Hf9Mo4B [P63/mmc] / r2SCAN meta-GGA / Hf 5d PDOS per atom integrated over occupied states 2.9 / occupied Hf 5d band centre relative to E_F -1.82 eV / Mo 4d PDOS per atom integrated over occupied states 5.3 / occupied Mo 4d band centre relative to E_F -2.15 eV / B 2p PDOS per atom integrated over occupied states 2.8 / occupied B 2p band centre relative to E_F -2.47 eV
BaCaAg4 [P6/mmm] / r2SCAN meta-GGA / Ba 5d PDOS at E_F (states/eV/Ba atom) 0.49 / Ca 3d PDOS at E_F (states/eV/Ca atom) 0.27 / Ag 4d PDOS at E_F (states/eV/Ag atom) 0.020
FrAuPaTe3 [Cmcm] / r2SCAN+rVV10 shifted to the HSE06 gap / n (E ∥ a, λ = 589 nm) 3.04 / refractive index along the b axis at 589 nm 2.73 / index of refraction along c at a wavelength of 589 nm 2.95
SrAgW2O8 [P-1] / r2SCAN meta-GGA / ⟨q_Bader⟩(Ag) 1.07 e / ⟨q_Bader⟩(Sr) 1.71 e / ⟨q_Bader⟩(W) 3.08 e / ⟨q_Bader⟩(O) -1.12 e
Chevrel phase InMo6Se8 [R-3] / r2SCAN meta-GGA / R at λ = 450 nm 41 % / R at λ = 550 nm 41 % / R at λ = 633 nm 42 % / R at λ = 650 nm 42 %
Cu3WTe4 [P-43m] / r2SCAN+rVV10 / magnitude of the spin contribution to the tungsten magnetic moment in the presence of SOC 0.43 Bohr magnetons / net spin magnetic moment including spin–orbit interaction 0.74 μB per formula unit
BiAuF6 [P4_12_12] / r2SCAN with spin–orbit coupling / electronic band gap at the r2SCAN+SOC level 1.89 eV
Gd2Co7-type Y2Ni7 / r2SCAN meta-GGA / Y 4d PDOS at E_F (states/eV/Y atom) 0.38 / Ni 3d PDOS at E_F (states/eV/Ni atom) 0.73
Cs2AcIO6 [R-3m] / r2SCAN shifted to the HSE06 gap / E_onset (direct absorption, α = 1/μm) 4.73 eV / calculated energy difference ΔE (absorption onset minus band gap) 0.68 eV / E_onset (direct absorption, α = 10/μm) 5.10 eV / 589 nm absorption coefficient due to k-conserving transitions 0.00 per μm / theoretical maximum power conversion efficiency of a 0.5 μm thick solar cell from direct absorption 0.0 %
NbNiPd [Pmmn] / r2SCAN meta-GGA / unscreened free-carrier plasma energy ħω_p 5.27 eV / smallest principal value of unscreened ħω_p 3.47 eV / ħω of the lowest plasmon 11.67 eV / fraction of incident sunlight absorbed by an opaque specimen 41 % / daylight transmission at 10 nm thickness 17 % / hyperbolic window width 0.00 eV
LiNH2SO3 [Pca2_1] / r2SCAN meta-GGA / hole mass along the a-axis 19 m_e / hole effective mass along b 27 m_e / m_h* (∥ c) 37 m_e
Mg3Pd2PtGa3 [P-62m] / r2SCAN meta-GGA / real dielectric function ε_1(633 nm) -24 / imaginary relative permittivity (2nk) at 633 nm 18
Ta4NbRh5 [P4/mmm] / r2SCAN meta-GGA / average imaginary part of the interband relative permittivity (800–2500 nm) 22
CaYPd2 [P4/mmm] / r2SCAN meta-GGA (remark: metallic, and in good metals electrons carry most of the heat) / Pugh's ratio B/G 2.55 / longitudinal elastic wave velocity (v_l) 4.24 km/s / transverse speed of sound 2.15 km/s / Debye sound velocity v_D 2.41 km/s / Debye characteristic temperature 259 K / minimum lattice thermal conductivity κ_min 0.62 W/(m·K)
Cs2KBi [P63/mmc] / HSE06 hybrid DFT / calculated energy band gap 0.49 eV
Y2Ru3Al [P63/mmc] / r2SCAN meta-GGA / C11 224 GPa / C12 128 GPa / C13 89.0 GPa / C33 217 GPa / C44 31.1 GPa
Y2Ru5GeSi2 [P4/mbm] / r2SCAN meta-GGA / Ru–Si nearest-neighbor distance 2.38 angstrom / Ru–Ge nearest-neighbor distance 2.67 angstrom / Y–Si nearest-neighbor distance 2.80 angstrom
TaAu [P4/nmm] / r2SCAN meta-GGA / average imaginary part of the interband relative permittivity (800–2500 nm) 22
La4SnGeN [Cmcm] / r2SCAN meta-GGA / La–N nearest-neighbor distance 2.44 angstrom / La–Ge nearest-neighbor distance 3.07 angstrom / La–Sn nearest-neighbor distance 3.30 angstrom
ScHfRhGa [P4mm] / r2SCAN meta-GGA / C11 161 GPa / C12 118 GPa / C13 88.7 GPa / C33 158 GPa / C44 55.2 GPa / C66 57.8 GPa
ScZrPtCu [F-43m] / r2SCAN meta-GGA / avg. Bader vol. (Sc) 10.6 Å^3 / avg. Bader vol. (Zr) 14.3 Å^3 / avg. Bader vol. (Pt) 27.8 Å^3 / avg. Bader vol. (Cu) 18.2 Å^3
Cs3Pb2MgF9 [P-3m1] / r2SCAN meta-GGA / m_h (∥ ab) 3.8 m_e / m_h* (∥ c) 1.2 m_e
NdAuGe [P63mc] / r2SCAN meta-GGA / absorption cross section per unit volume of a small sphere in water from 400 to 700 nm 18 μm²/μm³ / absorption cross section per unit volume of a small sphere in water from 700 to 1350 nm 2.4 μm²/μm³
SrSnO2 [Pmmn], 119Sn Mössbauer spectroscopy / r2SCAN+rVV10 / Sn Mössbauer shift δ (w.r.t. CaSnO3 or SnO2) 2.34 mm/s / ΔE_Q(Sn) -3.66 mm/s / Sn-site V_zz 41.6 ×10²¹ V/m² / asymmetry parameter of the electric field gradient at Sn 0.62
Cu2CoGeS4 [I-42m] / r2SCAN meta-GGA / elastic shear modulus 37.7 GPa / E-modulus 98.2 GPa / transverse contraction ratio 0.30 / D_calc 4.43 g/cc / incompressibility K 83.7 GPa / universal anisotropy index (5G_V/G_R + K_V/K_R − 6) 0.85 [lab value: density 4.36 g/cm³ (tetragonal, from X-ray lattice parameters)]
C5H5F5O2Zn [P-1] / r2SCAN+rVV10 / avg. Bader vol. (Zn) 13.3 Å^3 / avg. Bader vol. (H) 7.2 Å^3 / avg. Bader vol. (C) 6.6 Å^3 / avg. Bader vol. (O) 14.9 Å^3 / avg. Bader vol. (F) 14.6 Å^3
LiGaUBr6 [P-31c] / r2SCAN+U / absolute value of eQV_zz/h at the gallium nucleus 2.64 MHz / frequency of the uppermost Ga NQR line 1.35 MHz / Br-site V_zz 10.4 ×10²¹ V/m² / asymmetry parameter of the electric field gradient at Br 0.98 / absolute value of eQV_zz/h at the bromine nucleus 77.3 MHz / frequency of the uppermost Br NQR line 44.5 MHz
Zr3Zn2Ga [Cmmm] / r2SCAN meta-GGA / formation energy per atom -0.40 eV/atom
CsRb2Te2 [Cmcm] / r2SCAN+rVV10 / avg. Bader vol. (Cs) 46.4 Å^3 / avg. Bader vol. (Rb) 32.2 Å^3 / avg. Bader vol. (Te) 61.8 Å^3
Ba3Dy2O5Cl2 [I4/mmm] / r2SCAN shifted to the HSE06 gap (remark: 4f levels left out) / E_onset (direct absorption, α = 1/μm) 5.86 eV / calculated energy difference ΔE (absorption onset minus band gap) 0.78 eV / E_onset (direct absorption, α = 10/μm) 6.34 eV / 589 nm absorption coefficient due to k-conserving transitions 0.00 per μm / theoretical maximum power conversion efficiency of a 0.5 μm thick solar cell from direct absorption 0.0 %
KZnBr3·2H2O [P2_1/c] / r2SCAN meta-GGA / E above hull 0.0 meV atom⁻¹ / E_coh 3.18 eV/atom / D_calc 3.09 g/cc [lab value: KZnBr3(H2O)2 (β, P212121): density 3 g/cm³ (single crystal, directly measured density)]
α1-Cr2P2O7 [C2/c] / HSE06 hybrid DFT / size of the largest magnetic moment inside any chromium atomic sphere 3.16 Bohr magnetons